ordered PbZr0.5Ti0.5O3 (space group No. 160), Mn interstitial by DD-RSH-CAM (remark: a lower state may be missing; less sure for a partly filled d or f shell; this method missed its lab check) => (3+/2+) level relative to the valence band maximum 2.41 eV, (3+/2+) level's depth below the conduction band minimum 2.00 eV, (2+/+) level relative to the valence band maximum 3.14 eV, (2+/+) level's depth below the conduction band minimum 1.28 eV
bond-breaking step CH3CH2I* → CH2CH2I* + hydrogen adatom on ruthenium (0001) with a preadsorbed C2H5 density of 4.9 nm⁻², 1.02 nm² cell by r2SCAN+rVV10//rev-vdW-DF2 (remark: the same calculation in rev-vdW-DF2 missed its lab check on clean surfaces' barriers; an adsorbed state may be short-lived; the layer has a lower arrangement that the search missed; the barrier may be too high, as the path starts above the reactants' lowest state; the search may have missed a lower arrangement of the layer) => reverse barrier referenced to the products adsorbed separately 0.72 eV
gas-phase ligand exchange Ru(MeCp)2 + AlCl3 → Ru(MeCp)Cl + Al(MeCp)Cl2 by ωB97X-D3(BJ) => r(Ru–C) of the reacting bond in the first reactant 2.16 Å, Ru–C Mayer bond order in the first reactant (reacting bond) 2.42, Ru partial charge in the first reactant (Hirshfeld scheme) 0.30 e, Al–Cl interatomic distance for the bond undergoing reaction in the second reactant 2.07 Å, second-reactant Mayer bond order for the Al–Cl bond that undergoes reaction 1.27, Hirshfeld charge on Al in the second reactant 0.54 e
amorphous InGaZnO4, O atom (bonded to 2 In, 1 Ga and 1 Zn; 2.99 Å from the defect) at an O vacancy with one H 4.0 Å away (charge -1; as H on metal; the missing O was bonded to 1 In, 1 Ga and 1 Zn; the metals nearest to the vacant site are Ga at 1.4 Å, In at 1.7 Å, Zn at 2.2 Å, Zn at 3.3 Å and In at 3.5 Å) by HSE06 on r2SCAN geometries (remark: such values missed their lab check; a learned potential made the glass; metals trap two of the electrons, and in HSE06 such forms are almost never as stable as charge +1) => nuclear quadrupole coupling constant C_Q of ¹⁷O -1.48 MHz
the reaction cyclo[CCHCHCHCH]* → cyclo[CCCHCHCH]* + H* on Si/Ti-terminated C54-TiSi2(131) (axes a < b < c) by rev-vdW-DF2 (remark: this method missed its lab check) => activation energy from the adsorbed reactant 0.95 eV
amorphous oxide with a metal composition of In:Ga:Zn = 3:2:1, O atom (neighbours Ga at 1.92 Å (which has 5 O), In at 2.09 Å (5 O), In at 2.16 Å (6 O), In at 2.47 Å (5 O); 3.69 Å from the defect) at an O vacancy (charge +2; the missing O was bonded to 2 In and 2 Ga; nearest metals In at 2.2 Å, Ga at 2.2 Å, Ga at 2.3 Å, In at 2.4 Å and In at 3.0 Å) by r2SCAN with half a core hole (remark: such values missed their lab check; a learned potential made the glass; includes a lasting rearrangement of the glass) => shift in the O K-edge absorption threshold with respect to the same atom without the defect -0.53 eV, O K-edge absorption centroid shift relative to the same atom without the defect 0.43 eV
one extra Fe atom in 7% F fluorosilicate glass (SiOF), charge +1, mean over cells by PBEsol on r2SCAN geometries (remark: not checked against measurements; the glass is a bond-switching model) => barrier to diffuse 10 Å from its lowest-energy site 0.51 eV
3C-SiC (space group No. 216), H–C complex (H_{i}–C_{Si}), 3C polytype, charge 0, spin 1/2, about C3v symmetry, nucleus: H with 1 C at 1.09 Å, part of the defect, 1.65 Å from the atom with the most spin by PBEsol on HSE06 geometries => isotropic component of the ¹H hyperfine tensor -6.92 MHz, T(¹H) (A∥ = A_iso + 2T) 11.0 MHz, Voronoi atomic spin population ρ 0.027 electrons
Ir(acac)3* → Ir(CH3C(O)CC(CH3)O)(acac)2* + H* on CO-modified Ir(211) (CO coverage 5.5 nm⁻²), 1.82 nm² cell, acac: acetylacetonate by harmonic transition-state theory on RPBE//rev-vdW-DF2 (remark: any barrier to entering the layer is left out; may be too fast, as any rise to the separated fragments isn't counted) => log10 of the probability of reaction per impinging gas molecule at 300 °C, provided the layer does not block it -35.4
single interstitial P atom in a-W50Si20N30, relaxed from the largest voids, mean over sites by PBEsol on r2SCAN geometries (remark: not checked against measurements; a learned potential made the glass) => formation energy in the P-rich limit (bulk P reference) -0.17 eV
Ti(N(CH3)2)2Cl2 adsorbed on Al-terminated γ-TiAl(110) precovered with 5.8 C2H5 per nm², 1.37 nm² cell by r2SCAN+rVV10//rev-vdW-DF2 (remark: the same calculation in rev-vdW-DF2 missed its lab check on clean surfaces; the surface itself rearranges; may include a further rebuilding of the surface; the slab's lower magnetic state isn't used; it binds differently on the clean surface) => ΔΔE_ads vs. clean surface (positive = weaker binding) 1.91 eV
self-trapped holes (a peroxide at charge +2) in amorphous In-Zn oxide (In:Zn = 5:1), on atoms within a few Å of an O site at the top of the valence band, originally bonded to In at 2.16 Å, In at 2.16 Å, In at 2.25 Å, In at 2.49 Å by hybrid DFT (HSE06) (remark: a learned potential made the glass; not checked against measurements, and a related check on crystals missed; a single hole may be bound too weakly; one site in one model) => (2+/+) level's depth below the conduction band minimum 0.84 eV, (+/0) level's depth below the conduction band minimum 1.35 eV, (2+/+) level relative to the valence band maximum 1.19 eV, (+/0) level relative to the valence band maximum 0.68 eV